DFT results

Calculations on S randomly substituted for Mo in cubic Mo in Im-3m (3.0 defects per 100 lattice sites) with PBEsol yield a minimum interatomic distance r_min for S-S pairs of 3.19 Å, a d_min(S–Mo) of 2.42 Å and a minimum interatomic distance r_min for Mo-Mo pairs of 2.64 Å.